| compound | space group | functional | remark | result |
|---|---|---|---|---|
| Cs<sub>3</sub>F<sub>2</sub>Cl | P-3m1, No. 164 | HISS | - | computed direct band gap 6.940 eV |
| CaSe3 | Pc | HSE06 | - | effective mass of electrons 0.31 mₑ |
| GaAlTe<sub>3</sub> | R3c, No. 161 | PET-OMAD-S (machine-learned potential) | - | c<sub>44</sub> 8.29 GPa; ν<sub>H</sub> 0.381; polycrystalline longitudinal sound velocity 3.569 km/s; polycrystalline transverse sound velocity 1.566 km/s; Debye temperature from elastic constants 175.8 K |
| PdCuZn | I4mm, No. 107 | r²SCAN | without LO-TO splitting | top zone-centre optical mode 205 cm⁻¹ |